Relaxed structures from a DFT study of Si in place of Hf at the 180° domain wall on (100) in polar orthorhombic (Pca21) HfO2

They can include metastable forms and reference structures, such as a clean host or a free molecule. Learned potentials proposed many of the starting structures, and made any amorphous part.

The defect with the wall at one place (Hf63O128Si), relaxed in r2SCAN+rVV10:
192
Lattice="5.0433 5.0175 0 -5.0433 5.0175 0 -0.0796 -0.0986 41.7542" pbc="T T T"
Hf -4.942 4.919 0.162
Hf 0.101 4.919 0.162
O -2.789 5.769 0.606
O 2.254 5.769 0.606
O -1.238 3.4 1.253
O -1.238 8.417 1.253
O 1.282 3.587 1.359
O 1.282 8.605 1.359
O -0.47 0.782 1.94
O -0.471 5.8 1.94
Hf -2.404 4.885 2.43
Hf 2.639 4.885 2.43
Hf 0.068 2.561 2.77
Hf 0.068 7.578 2.771
O -3.083 6.621 3.24
O 1.96 6.621 3.24
O -1.17 3.941 3.847
O 3.873 3.941 3.847
O -3.699 3.924 3.978
O 1.345 3.924 3.977
O -0.597 1.585 4.524
O -0.597 6.603 4.524
Hf -2.44 2.563 5.035
Hf -2.44 7.581 5.034
Hf 0.082 4.89 5.381
Hf 0.082 9.907 5.382
O -3.123 5.873 5.883
O 1.92 5.873 5.883
O -1.184 3.523 6.441
O -1.183 8.54 6.44
O 1.34 3.528 6.597
O 1.34 8.546 6.598
O -0.606 0.858 7.136
O -0.607 5.875 7.137
Hf -2.445 4.902 7.652
Hf 2.598 4.901 7.652
Hf 0.072 2.568 7.995
Hf 0.073 7.585 7.995
O -3.135 6.607 8.507
O 1.911 6.608 8.507
O 3.856 3.943 9.048
O -1.188 3.942 9.05
O -3.711 3.939 9.217
O 1.332 3.942 9.214
O -0.62 1.594 9.751
O -0.619 6.611 9.75
Hf -2.451 2.575 10.27
Hf 2.592 2.576 10.269
Hf -4.974 4.907 10.61
Hf 0.067 4.907 10.609
O -3.142 5.891 11.126
O 1.894 5.894 11.126
O -1.196 3.544 11.664
O -1.193 8.561 11.658
O 1.327 3.542 11.832
O 1.328 8.566 11.843
O -0.626 0.881 12.363
O -0.628 5.894 12.367
Hf -2.458 4.919 12.889
Hf 2.586 4.918 12.885
Hf 0.058 2.582 13.223
Hf 0.066 7.596 13.23
O -3.166 6.612 13.746
O 1.902 6.623 13.747
O -1.201 3.951 14.278
O 3.85 3.953 14.258
O 1.32 3.962 14.445
O -3.72 3.94 14.481
O -0.641 1.608 14.989
O -0.641 6.613 14.981
Hf -2.455 2.591 15.519
Hf 2.581 2.593 15.499
Hf 0.05 4.915 15.835
Hf -4.975 4.932 15.85
O -3.139 5.904 16.371
O 1.845 5.932 16.365
O -1.198 8.595 16.835
O -1.204 3.572 16.9
O 1.311 3.541 17.051
O 1.32 8.621 17.155
O -0.658 0.906 17.601
O -0.635 5.905 17.63
Hf -2.438 4.944 18.146
Hf 2.552 4.948 18.109
Hf 0.075 2.571 18.465
Hf 0.041 7.62 18.474
O -3.118 6.647 18.959
O 1.933 6.716 18.996
O 3.734 3.847 19.35
O -1.287 3.819 19.553
O 1.266 4.019 19.613
O -3.911 4.135 19.95
O -0.321 1.461 20.302
O -0.507 6.644 20.255
Hf 2.684 2.721 20.675
Hf -2.584 2.52 20.834
Si -4.356 5.399 21.021
Hf 0.013 4.849 21.072
O -2.754 5.787 21.407
O 2.02 5.712 21.558
O -1.264 3.477 22.146
O 1.216 3.327 22.16
O -1.317 8.521 22.25
O 1.337 8.233 22.377
O 0.243 0.591 22.637
O -0.306 5.683 22.906
Hf 2.491 4.727 23.311
Hf -2.512 4.807 23.347
Hf -0.042 2.437 23.631
Hf -0.123 7.561 23.628
O 3.086 6.517 24.079
O -2.326 6.657 24.105
O 1.191 3.938 24.712
O -1.303 3.82 24.817
O -3.815 3.994 24.79
O 3.734 3.814 24.883
O 0.463 1.577 25.436
O 0.576 6.57 25.363
Hf -2.609 2.497 25.881
Hf 2.387 2.501 25.935
Hf -0.076 4.845 26.242
Hf -0.081 9.84 26.277
O -1.932 5.804 26.724
O 3.074 5.796 26.749
O 1.156 3.472 27.32
O 1.177 8.454 27.336
O -1.351 3.469 27.447
O -1.356 8.494 27.483
O 0.607 0.803 28.01
O 0.571 5.814 28.004
Hf -2.606 4.829 28.517
Hf 2.422 4.848 28.525
Hf -0.097 2.512 28.864
Hf -0.092 7.529 28.869
O -1.938 6.547 29.372
O 3.11 6.554 29.374
O -3.876 3.892 29.928
O 1.161 3.884 29.922
O -1.355 3.882 30.076
O 3.685 3.881 30.087
O 0.582 1.54 30.625
O 0.594 6.552 30.623
Hf -2.619 2.52 31.14
Hf 2.421 2.515 31.135
Hf -0.098 4.848 31.481
Hf -0.099 9.866 31.481
O -1.936 5.827 31.992
O 3.106 5.829 31.994
O 1.161 3.482 32.536
O 1.16 8.498 32.538
O -1.362 3.481 32.694
O -1.363 8.498 32.696
O 0.582 0.815 33.242
O 0.579 5.832 33.241
Hf -2.623 4.856 33.753
Hf 2.42 4.855 33.752
Hf -0.105 2.523 34.096
Hf -0.106 7.541 34.096
O -1.946 6.567 34.609
O 3.097 6.567 34.609
O -3.89 3.897 35.151
O 1.153 3.897 35.151
O -1.367 3.902 35.305
O 3.676 3.902 35.306
O 0.571 1.552 35.864
O 0.572 6.57 35.864
Hf -2.633 2.534 36.365
Hf 2.41 2.535 36.365
Hf -0.111 4.861 36.713
Hf -0.111 9.878 36.713
O -1.955 5.838 37.222
O 3.088 5.838 37.222
O 1.148 3.5 37.77
O 1.148 8.517 37.77
O -1.381 3.483 37.899
O -1.381 8.501 37.899
O 0.532 0.803 38.507
O 0.532 5.82 38.507
Hf -2.619 4.863 38.976
Hf 2.424 4.863 38.976
Hf -0.146 2.54 39.317
Hf -0.146 7.557 39.317
O -2.081 6.642 39.806
O 2.962 6.642 39.806
O -3.833 3.837 40.387
O 1.21 3.837 40.387
O -1.312 4.024 40.493
O 3.731 4.025 40.493
O 0.238 1.655 41.141
O 0.238 6.672 41.141
Hf -2.652 2.505 41.584
Hf 2.391 2.505 41.584

The defect with the wall at one place (Hf63O128Si), relaxed in r2SCAN+rVV10:
192
Lattice="5.0433 5.0175 0 -5.0433 5.0175 0 -0.0796 -0.0986 41.7542" pbc="T T T"
Hf -4.947 4.926 0.163
Hf 0.096 4.926 0.163
O -2.794 5.776 0.606
O 2.249 5.776 0.606
O -1.244 3.407 1.254
O -1.244 8.425 1.254
O 1.276 3.595 1.36
O 1.276 8.612 1.36
O -0.476 0.79 1.941
O -0.476 5.807 1.941
Hf -2.412 4.893 2.431
Hf 2.632 4.893 2.431
Hf 0.061 2.569 2.771
Hf 0.061 7.586 2.771
O -3.091 6.629 3.24
O 1.953 6.629 3.24
O -1.178 3.949 3.848
O 3.865 3.949 3.848
O -3.707 3.932 3.979
O 1.336 3.932 3.978
O -0.605 1.594 4.524
O -0.605 6.612 4.524
Hf -2.449 2.572 5.035
Hf -2.449 7.589 5.035
Hf 0.072 4.898 5.382
Hf 0.073 9.916 5.383
O -3.133 5.881 5.883
O 1.909 5.882 5.883
O -1.195 3.532 6.442
O -1.194 8.549 6.441
O 1.329 3.537 6.598
O 1.329 8.555 6.6
O -0.617 0.867 7.137
O -0.618 5.884 7.138
Hf -2.457 4.912 7.653
Hf 2.586 4.911 7.653
Hf 0.06 2.578 7.995
Hf 0.06 7.595 7.996
O -3.148 6.617 8.508
O 1.898 6.618 8.508
O 3.842 3.953 9.05
O -1.202 3.953 9.051
O -3.725 3.949 9.219
O 1.318 3.952 9.215
O -0.634 1.604 9.752
O -0.633 6.621 9.751
Hf -2.466 2.585 10.271
Hf 2.577 2.586 10.27
Hf 0.051 4.917 10.61
Hf 0.054 9.935 10.611
O -3.159 5.902 11.127
O 1.877 5.906 11.127
O -1.212 3.555 11.665
O -1.21 8.571 11.66
O 1.31 3.553 11.833
O 1.312 8.577 11.845
O -0.644 0.891 12.363
O -0.646 5.905 12.367
Hf -2.476 4.931 12.89
Hf 2.567 4.929 12.885
Hf 0.039 2.593 13.224
Hf 0.046 7.608 13.23
O -3.185 6.624 13.747
O 1.88 6.632 13.75
O -1.22 3.962 14.278
O 3.83 3.965 14.262
O 1.3 3.973 14.447
O -3.74 3.95 14.484
O -0.663 1.617 14.987
O -0.664 6.626 14.978
Hf -2.478 2.6 15.52
Hf 2.56 2.606 15.5
Hf 0.028 4.931 15.834
Hf -5.001 4.94 15.853
O -3.167 5.917 16.368
O 1.82 5.946 16.372
O -1.223 8.604 16.846
O -1.227 3.587 16.896
O 1.289 3.557 17.053
O 1.295 8.631 17.166
O -0.694 0.922 17.593
O -0.664 5.922 17.62
Hf -2.462 4.966 18.14
Hf 2.525 4.956 18.116
Hf 0.039 2.591 18.453
Hf 0.009 7.633 18.493
O -3.168 6.651 18.956
O 1.898 6.717 19.023
O 3.69 3.848 19.369
O -1.32 3.846 19.548
O 1.229 4.031 19.626
O -3.971 4.122 19.959
O -0.59 6.608 20.241
O -0.4 1.472 20.255
Hf 2.626 2.69 20.679
Hf -2.56 2.557 20.824
Si -4.488 5.379 21.02
Hf 0.01 4.864 21.107
O -2.929 5.813 21.454
O 1.94 5.788 21.632
O -1.22 3.474 22.134
O 1.232 3.4 22.175
O -1.311 8.403 22.242
O 1.39 8.343 22.379
O -0.086 0.566 22.567
O -0.503 5.766 22.931
Hf 2.603 4.732 23.288
Hf -2.467 4.831 23.364
Hf -0.005 7.611 23.608
Hf 0.029 2.406 23.656
O -2.818 6.673 24.044
O 3.067 6.541 24.109
O 1.24 4.021 24.718
O -1.259 3.837 24.804
O -3.788 4.043 24.815
O -1.274 8.734 24.858
O 0.584 6.601 25.353
O 0.307 1.652 25.562
Hf -2.562 2.505 25.886
Hf 2.329 2.506 25.93
Hf -0.046 4.873 26.226
Hf -0.097 9.834 26.297
O -1.939 5.817 26.665
O 3.035 5.769 26.75
O 1.164 3.476 27.333
O 1.185 8.451 27.342
O -1.341 3.488 27.444
O -1.355 8.499 27.484
O 0.605 0.791 28.024
O 0.558 5.814 28.011
Hf -2.602 4.832 28.508
Hf 2.42 4.849 28.535
Hf -0.097 2.516 28.864
Hf -0.087 7.537 28.866
O -1.944 6.554 29.359
O 3.11 6.563 29.369
O -3.867 3.9 29.929
O 1.16 3.887 29.926
O -1.352 3.887 30.073
O 3.689 3.884 30.088
O 0.579 1.546 30.628
O 0.594 6.558 30.624
Hf -2.617 2.527 31.139
Hf 2.422 2.517 31.133
Hf -0.096 4.853 31.48
Hf -0.096 9.87 31.481
O -1.936 5.831 31.989
O 3.106 5.834 31.992
O 1.163 3.486 32.536
O 1.162 8.502 32.539
O -1.36 3.487 32.693
O -1.361 8.503 32.696
O 0.582 0.819 33.242
O 0.579 5.836 33.241
Hf -2.623 4.86 33.753
Hf 2.421 4.86 33.751
Hf -0.104 2.528 34.095
Hf -0.105 7.546 34.096
O -1.947 6.572 34.608
O 3.097 6.573 34.608
O -3.89 3.903 35.151
O 1.153 3.902 35.15
O -1.367 3.907 35.305
O 3.676 3.907 35.306
O 0.571 1.558 35.865
O 0.571 6.575 35.865
Hf -2.634 2.54 36.365
Hf 2.409 2.541 36.365
Hf -0.112 4.867 36.713
Hf -0.112 9.884 36.713
O -1.956 5.844 37.222
O 3.087 5.844 37.223
O 1.146 3.506 37.77
O 1.146 8.523 37.77
O -1.383 3.49 37.899
O -1.383 8.507 37.9
O 0.53 0.809 38.507
O 0.529 5.827 38.507
Hf -2.622 4.869 38.977
Hf 2.421 4.869 38.977
Hf -0.15 2.546 39.317
Hf -0.149 7.563 39.317
O -2.084 6.649 39.806
O 2.959 6.649 39.807
O -3.837 3.844 40.388
O 1.206 3.844 40.388
O -1.317 4.031 40.493
O 3.727 4.031 40.494
O 0.234 1.662 41.141
O 0.234 6.679 41.141
Hf -2.657 2.512 41.585
Hf 2.386 2.512 41.585

The defect with the wall at one place (Hf63O128Si), relaxed in r2SCAN+rVV10:
192
Lattice="5.0433 5.0175 0 -5.0433 5.0175 0 -0.0796 -0.0986 41.7542" pbc="T T T"
Hf -4.936 4.924 0.163
Hf 0.108 4.924 0.163
O -2.792 5.769 0.604
O 2.251 5.769 0.604
O -1.238 3.398 1.25
O -1.238 8.415 1.25
O 1.281 3.586 1.358
O 1.281 8.604 1.358
O -0.476 0.779 1.936
O -0.476 5.797 1.936
Hf -2.408 4.878 2.43
Hf 2.635 4.878 2.43
Hf 0.063 2.556 2.77
Hf 0.063 7.574 2.771
O -3.092 6.612 3.235
O 1.952 6.613 3.235
O -1.179 3.93 3.845
O 3.864 3.93 3.845
O -3.707 3.914 3.976
O 1.336 3.914 3.975
O -0.607 1.573 4.518
O -0.607 6.59 4.518
Hf -2.453 2.547 5.034
Hf -2.453 7.565 5.034
Hf 0.068 4.875 5.381
Hf 0.068 9.893 5.381
O -3.138 5.856 5.878
O 1.905 5.856 5.878
O -1.2 3.504 6.437
O -1.199 8.521 6.436
O 1.322 3.509 6.595
O 1.322 8.527 6.595
O -0.627 0.838 7.131
O -0.627 5.855 7.131
Hf -2.465 4.878 7.652
Hf 2.579 4.878 7.651
Hf 0.051 2.546 7.994
Hf 0.051 7.564 7.993
O -3.161 6.58 8.501
O 1.885 6.582 8.501
O -1.214 3.915 9.047
O 3.83 3.914 9.043
O -3.736 3.911 9.215
O 1.308 3.913 9.213
O -0.648 1.564 9.744
O -0.647 6.58 9.742
Hf -2.481 2.542 10.269
Hf -2.48 7.56 10.268
Hf 0.036 4.875 10.607
Hf 0.037 9.894 10.609
O -3.176 5.859 11.123
O 1.86 5.862 11.121
O -1.225 8.526 11.647
O -1.228 3.508 11.66
O 1.292 3.508 11.835
O 1.293 8.53 11.841
O -0.668 0.847 12.355
O -0.67 5.857 12.357
Hf -2.494 4.879 12.888
Hf 2.55 4.879 12.884
Hf 0.019 2.545 13.223
Hf 0.027 7.55 13.227
O -3.216 6.563 13.748
O 1.854 6.574 13.747
O 3.81 3.904 14.236
O -1.243 3.906 14.277
O -3.759 3.896 14.476
O 1.279 3.912 14.462
O -0.696 1.559 14.977
O -0.694 6.555 14.968
Hf -2.502 2.543 15.521
Hf 2.537 2.544 15.503
Hf 0.022 9.906 15.827
Hf -0.006 4.859 15.852
O -3.203 5.869 16.387
O 1.783 5.893 16.381
O -1.238 8.561 16.785
O -1.258 3.512 16.906
O 1.256 3.496 17.098
O 1.274 8.57 17.138
O -0.72 0.853 17.586
O -0.713 5.862 17.61
Hf 2.51 4.898 18.114
Hf -2.51 4.902 18.157
Hf 0.008 7.567 18.445
Hf 0.018 2.472 18.507
O -3.218 6.578 19.002
O 1.858 6.642 19.047
O 3.628 3.684 19.247
O -1.306 3.798 19.536
O 1.236 3.936 19.706
O -3.991 4.025 19.921
O -0.698 6.497 20.198
O -0.584 1.298 20.298
Hf -2.409 7.61 20.691
Hf -2.555 2.609 20.787
Hf 0.073 4.893 21.088
Si -4.834 5.11 21.215
O -3.274 5.846 21.578
O 1.806 5.935 21.666
O -1.028 8.887 21.76
O -1.126 3.521 22.139
O 1.475 3.51 22.297
O -3.65 3.538 22.361
O -0.427 0.849 22.799
O -0.705 5.981 22.809
Hf 2.755 4.902 23.26
Hf -2.426 4.893 23.365
Hf 0.179 2.586 23.688
Hf 0.232 7.527 23.692
O -3.055 6.613 24.206
O 2.067 6.607 24.18
O -1.088 8.871 24.641
O -1.105 3.928 24.742
O 1.434 3.967 24.849
O -3.622 3.934 24.908
O -0.43 1.615 25.499
O -0.388 6.637 25.532
Hf -2.354 7.566 25.933
Hf -2.355 2.546 25.964
Hf -4.845 4.875 26.282
Hf 0.208 4.859 26.276
O -2.735 5.732 26.678
O 2.316 5.721 26.677
O 1.325 3.301 27.41
O -1.197 3.642 27.412
O 1.324 8.325 27.433
O -1.195 8.667 27.387
O 0.321 0.707 28.151
O 0.33 5.718 28.16
Hf -2.599 4.866 28.554
Hf 2.443 4.868 28.553
Hf -0.042 2.549 28.885
Hf -0.044 7.561 28.881
O -2.002 6.648 29.303
O 3.044 6.645 29.307
O -3.828 3.957 29.974
O 1.216 3.953 29.971
O -1.308 3.907 30.076
O 3.736 3.907 30.071
O 0.586 1.607 30.657
O 0.585 6.627 30.657
Hf -2.59 2.562 31.145
Hf 2.454 2.561 31.143
Hf -0.064 4.886 31.488
Hf -0.064 9.902 31.487
O -1.925 5.851 31.969
O 3.117 5.851 31.969
O 1.194 3.509 32.552
O 1.193 8.526 32.554
O -1.329 3.517 32.693
O -1.329 8.534 32.691
O 0.6 0.84 33.249
O 0.6 5.858 33.249
Hf -2.598 4.883 33.755
Hf 2.446 4.883 33.755
Hf -0.078 2.554 34.1
Hf -0.078 7.572 34.101
O -1.927 6.599 34.6
O 3.117 6.599 34.6
O -3.864 3.928 35.157
O 1.179 3.927 35.156
O -1.343 3.928 35.303
O 3.7 3.928 35.303
O 0.589 1.579 35.866
O 0.589 6.596 35.866
Hf -2.612 2.557 36.367
Hf 2.431 2.557 36.367
Hf -0.09 4.884 36.716
Hf -0.09 9.902 36.716
O -1.94 5.856 37.22
O 3.103 5.856 37.22
O 1.164 3.516 37.769
O 1.164 8.533 37.769
O -1.364 3.502 37.896
O -1.364 8.519 37.896
O 0.546 0.818 38.507
O 0.546 5.836 38.507
Hf -2.606 4.875 38.978
Hf 2.437 4.875 38.978
Hf -0.136 2.553 39.318
Hf -0.136 7.571 39.318
O -2.07 6.654 39.804
O 2.973 6.654 39.804
O -3.823 3.844 40.385
O 1.22 3.844 40.385
O -1.304 4.035 40.491
O 3.74 4.035 40.491
O 0.245 1.661 41.138
O 0.245 6.679 41.138
Hf -2.65 2.506 41.585
Hf 2.393 2.506 41.585

The defect with the wall at one place (Hf63O128Si), relaxed in r2SCAN+rVV10:
192
Lattice="5.0433 5.0175 0 -5.0433 5.0175 0 -0.0796 -0.0986 41.7542" pbc="T T T"
Hf 0.078 4.909 0.166
Hf 0.078 9.926 0.166
O -2.823 5.75 0.615
O 2.22 5.751 0.615
O -1.268 3.371 1.258
O -1.268 8.389 1.258
O 1.25 3.564 1.367
O 1.25 8.582 1.366
O -0.505 0.753 1.945
O -0.505 5.77 1.945
Hf -2.432 4.846 2.436
Hf 2.611 4.846 2.436
Hf 0.039 2.527 2.777
Hf 0.039 7.545 2.777
O -3.116 6.578 3.247
O 1.927 6.578 3.247
O -1.202 3.894 3.856
O 3.842 3.893 3.856
O -3.727 3.878 3.985
O 1.316 3.877 3.986
O -0.624 1.534 4.53
O -0.624 6.551 4.53
Hf -2.472 2.504 5.042
Hf -2.472 7.521 5.042
Hf 0.051 4.834 5.391
Hf 0.051 9.852 5.39
O -3.15 5.809 5.892
O 1.894 5.809 5.892
O -1.212 3.454 6.45
O -1.212 8.472 6.45
O 1.307 3.459 6.604
O 1.307 8.476 6.603
O -0.637 0.784 7.148
O -0.637 5.802 7.148
Hf -2.474 4.821 7.66
Hf 2.569 4.821 7.66
Hf 0.044 2.492 8.005
Hf 0.044 7.51 8.004
O -3.162 6.526 8.515
O 1.879 6.525 8.516
O -1.22 3.854 9.064
O 3.822 3.854 9.065
O -3.74 3.857 9.216
O 1.304 3.855 9.22
O -0.639 1.502 9.765
O -0.641 6.52 9.765
Hf -2.485 2.476 10.276
Hf -2.484 7.493 10.277
Hf 0.04 4.808 10.621
Hf 0.038 9.825 10.622
O -3.166 5.781 11.134
O 1.881 5.78 11.135
O -1.224 3.432 11.681
O -1.224 8.449 11.683
O 1.296 3.427 11.831
O 1.295 8.436 11.82
O -0.648 0.758 12.388
O -0.641 5.774 12.387
Hf -2.484 4.792 12.886
Hf 2.557 4.792 12.889
Hf 0.03 2.469 13.244
Hf 0.031 7.481 13.241
O -3.168 6.508 13.75
O 1.865 6.496 13.761
O -1.231 3.827 14.312
O 3.809 3.819 14.308
O -3.738 3.861 14.384
O 1.299 3.853 14.428
O -0.612 1.501 15.018
O -0.625 6.513 15.032
Hf -2.515 2.46 15.495
Hf -2.523 7.477 15.499
Hf 0.054 9.779 15.821
Hf 0.06 4.776 15.866
O -3.05 5.707 16.366
O 1.998 5.698 16.391
O 1.167 8.261 16.89
O -1.343 8.501 16.948
O 1.195 3.27 17.013
O -1.319 3.471 16.956
O -0.355 0.636 17.61
O -0.346 5.684 17.67
Hf 2.579 4.813 18.149
Hf -2.413 4.902 18.131
Hf -0.139 2.449 18.447
Hf -0.1 7.601 18.425
O 2.928 6.585 19.057
O -2.144 6.689 19.091
O -3.661 3.836 19.328
O 1.291 3.853 19.541
O -1.246 3.798 19.67
O 3.935 4.013 19.759
O 0.574 6.579 20.045
O 0.491 1.284 20.135
Si 4.76 5 20.842
Hf 2.25 7.577 20.757
Hf -0.123 4.946 20.878
Hf 2.172 2.425 20.961
O 3.538 5.824 21.621
O -1.677 5.929 21.632
O 0.757 9.089 21.809
O 0.951 3.864 22.122
O -1.63 3.493 22.299
O 3.374 3.393 22.38
O 1.114 6.44 22.487
O 1.131 1.474 22.636
Hf -2.659 5.029 23.289
Hf 2.442 4.981 23.294
Hf -0.147 7.657 23.547
Hf -0.144 2.671 23.626
O 3.302 6.543 24.248
O -1.699 6.504 24.276
O -3.908 3.963 24.548
O 1.156 3.997 24.66
O -1.376 3.958 24.892
O 3.686 3.954 24.874
O 0.707 1.575 25.302
O 0.7 6.599 25.276
Hf -2.621 2.593 25.887
Hf 2.439 2.608 25.901
Hf -0.107 4.978 26.219
Hf 4.932 4.975 26.217
O -1.891 5.961 26.813
O 3.153 5.952 26.796
O 1.147 8.617 27.229
O 1.149 3.585 27.265
O -1.371 3.585 27.481
O -1.368 8.604 27.476
O 0.605 0.925 27.974
O 0.622 5.955 27.963
Hf -2.632 4.936 28.514
Hf 2.413 4.934 28.52
Hf -0.117 2.605 28.848
Hf -0.12 7.618 28.849
O -1.926 6.626 29.392
O 3.114 6.626 29.389
O -3.904 3.954 29.889
O 1.14 3.962 29.899
O -1.384 3.962 30.089
O 3.661 3.962 30.087
O 0.581 1.603 30.608
O 0.577 6.62 30.606
Hf -2.64 2.585 31.132
Hf 2.403 2.585 31.135
Hf -0.122 4.924 31.474
Hf 4.921 4.926 31.472
O -1.952 5.9 32
O 3.091 5.9 31.998
O 1.133 3.547 32.525
O 1.133 8.567 32.52
O -1.386 3.544 32.698
O -1.386 8.562 32.697
O 0.565 0.877 33.236
O 0.566 5.896 33.235
Hf -2.649 4.905 33.751
Hf 2.395 4.905 33.752
Hf -0.132 2.576 34.093
Hf -0.133 7.593 34.093
O -1.964 6.61 34.611
O 3.079 6.61 34.611
O -3.914 3.935 35.146
O 1.13 3.936 35.147
O -1.394 3.942 35.309
O 3.649 3.942 35.309
O 0.547 1.585 35.862
O 0.547 6.603 35.862
Hf -2.657 2.562 36.365
Hf 2.387 2.562 36.366
Hf -0.134 4.893 36.714
Hf 4.909 4.893 36.713
O -1.98 5.864 37.227
O 3.063 5.864 37.227
O 1.121 3.52 37.769
O 1.121 8.538 37.768
O -1.404 3.503 37.901
O -1.404 8.521 37.901
O 0.512 0.819 38.509
O 0.512 5.837 38.509
Hf -2.645 4.87 38.979
Hf 2.398 4.87 38.979
Hf -0.174 2.55 39.319
Hf -0.174 7.568 39.319
O -2.1 6.644 39.811
O 2.943 6.643 39.811
O -3.856 3.832 40.389
O 1.187 3.832 40.389
O -1.338 4.025 40.499
O 3.705 4.025 40.499
O 0.218 1.646 41.141
O 0.218 6.663 41.141
Hf 2.359 2.488 41.59
Hf 2.359 7.505 41.59

The defect with the wall at one place (Hf63O128Si), relaxed in r2SCAN+rVV10:
192
Lattice="5.0433 5.0175 0 -5.0433 5.0175 0 -0.0796 -0.0986 41.7542" pbc="T T T"
Hf -4.949 4.923 0.16
Hf 0.095 4.923 0.16
O -2.799 5.774 0.604
O 2.244 5.774 0.604
O -1.248 3.405 1.25
O -1.248 8.422 1.25
O 1.272 3.591 1.358
O 1.272 8.608 1.358
O -0.482 0.787 1.937
O -0.482 5.805 1.937
Hf -2.417 4.889 2.43
Hf 2.626 4.889 2.43
Hf 0.055 2.565 2.771
Hf 0.055 7.583 2.771
O -3.098 6.624 3.24
O 1.945 6.624 3.24
O -1.186 3.945 3.848
O 3.857 3.945 3.847
O -3.715 3.928 3.981
O 1.328 3.928 3.981
O -0.615 1.589 4.524
O -0.615 6.607 4.524
Hf -2.458 2.568 5.038
Hf -2.458 7.585 5.038
Hf 0.062 4.894 5.386
Hf 0.062 9.912 5.386
O -3.145 5.879 5.887
O 1.897 5.879 5.887
O -1.207 3.529 6.444
O -1.206 8.546 6.443
O 1.316 3.534 6.605
O 1.316 8.552 6.606
O -0.632 0.864 7.14
O -0.632 5.881 7.141
Hf -2.47 4.908 7.66
Hf 2.573 4.908 7.659
Hf 0.045 2.574 8.003
Hf 0.046 7.591 8.002
O -3.165 6.611 8.515
O 1.881 6.612 8.514
O -1.218 3.947 9.058
O 3.826 3.947 9.054
O -3.741 3.944 9.229
O 1.302 3.946 9.226
O -0.653 1.598 9.759
O -0.652 6.615 9.758
Hf -2.484 2.58 10.281
Hf 2.56 2.581 10.28
Hf 0.033 4.913 10.621
Hf 0.035 9.93 10.622
O -3.179 5.899 11.14
O 1.856 5.902 11.137
O -1.233 3.551 11.675
O -1.23 8.568 11.666
O 1.29 3.548 11.849
O 1.29 8.572 11.86
O -0.667 0.889 12.373
O -0.669 5.901 12.38
Hf -2.498 4.925 12.905
Hf 2.547 4.924 12.899
Hf 0.016 2.59 13.236
Hf 0.026 7.6 13.249
O -3.214 6.612 13.768
O 1.86 6.627 13.763
O -1.245 3.955 14.294
O 3.807 3.956 14.264
O -3.76 3.946 14.501
O 1.273 3.966 14.467
O -0.691 1.617 15.002
O -0.686 6.612 15.003
Hf -2.5 2.591 15.538
Hf 2.534 2.601 15.519
Hf -5.021 4.949 15.864
Hf -0.001 4.907 15.86
O -3.184 5.928 16.417
O 1.786 5.932 16.385
O -1.249 8.612 16.832
O -1.254 3.57 16.926
O 1.255 3.53 17.087
O 1.278 8.651 17.155
O -0.678 0.893 17.626
O -0.71 5.909 17.666
Hf 2.5 4.946 18.148
Hf -2.504 4.946 18.185
Hf 0.025 7.617 18.433
Hf 0.018 2.568 18.521
O 1.933 6.768 18.926
O -3.183 6.625 19.081
O 3.684 3.801 19.341
O -1.338 3.824 19.551
O 1.186 4.01 19.634
O -3.979 4.189 20.059
O -0.308 6.779 20.268
O -0.617 1.331 20.356
Hf -2.336 7.604 20.698
Hf -2.584 2.517 20.797
Si -5.044 5.001 21.111
Hf -0.008 4.956 21.091
O 2.056 5.7 21.42
O -2.034 5.758 21.543
O 3.958 3.942 21.964
O 1.4 3.251 22.185
O -1.182 3.455 22.171
O 1.388 8.166 22.41
O 0.607 0.675 22.532
O 0.267 5.622 23.035
Hf -2.514 4.777 23.26
Hf 2.337 4.87 23.276
Hf 0.021 2.452 23.591
Hf -0.059 7.54 23.69
O 3.189 6.515 24.041
O -2.015 6.61 24.093
O 1.21 3.883 24.728
O -1.283 3.826 24.805
O 3.729 3.862 24.797
O -3.826 3.951 24.77
O 0.602 1.519 25.348
O 0.645 6.584 25.392
Hf -2.559 2.526 25.881
Hf 2.456 2.506 25.883
Hf -0.055 4.833 26.228
Hf -0.056 9.842 26.235
O -1.897 5.804 26.721
O 3.125 5.814 26.721
O 1.193 3.461 27.297
O 1.214 8.466 27.316
O -1.316 3.472 27.435
O -1.321 8.49 27.438
O 0.624 0.804 27.978
O 0.607 5.811 27.989
Hf -2.584 4.841 28.5
Hf 2.453 4.846 28.496
Hf -0.063 2.51 28.847
Hf -0.063 7.529 28.847
O -1.912 6.556 29.354
O 3.134 6.554 29.353
O -3.853 3.894 29.908
O 1.191 3.889 29.903
O -1.33 3.884 30.058
O 3.712 3.885 30.058
O 0.61 1.539 30.604
O 0.613 6.557 30.605
Hf -2.598 2.522 31.119
Hf 2.446 2.522 31.117
Hf -0.079 4.852 31.463
Hf -0.079 9.868 31.463
O -1.917 5.831 31.976
O 3.125 5.832 31.976
O 1.178 3.484 32.518
O 1.178 8.501 32.52
O -1.345 3.485 32.678
O -1.345 8.503 32.678
O 0.597 0.819 33.225
O 0.596 5.836 33.225
Hf -2.609 4.858 33.737
Hf 2.434 4.858 33.737
Hf -0.093 2.525 34.082
Hf -0.093 7.543 34.082
O -1.935 6.57 34.596
O 3.109 6.57 34.596
O -3.88 3.901 35.136
O 1.163 3.9 35.135
O -1.357 3.904 35.293
O 3.686 3.904 35.293
O 0.58 1.554 35.852
O 0.58 6.572 35.852
Hf -2.627 2.539 36.354
Hf 2.417 2.539 36.354
Hf -0.106 4.865 36.703
Hf -0.106 9.883 36.703
O -1.951 5.843 37.213
O 3.093 5.843 37.213
O 1.151 3.504 37.758
O 1.151 8.521 37.758
O -1.378 3.488 37.89
O -1.378 8.506 37.89
O 0.533 0.808 38.498
O 0.533 5.825 38.498
Hf -2.62 4.867 38.969
Hf 2.424 4.867 38.969
Hf -0.148 2.543 39.31
Hf -0.148 7.561 39.31
O -2.084 6.646 39.8
O 2.959 6.646 39.8
O -3.837 3.842 40.381
O 1.207 3.842 40.38
O -1.316 4.028 40.487
O 3.727 4.028 40.487
O 0.233 1.659 41.135
O 0.233 6.676 41.135
Hf -2.659 2.509 41.58
Hf 2.384 2.509 41.58
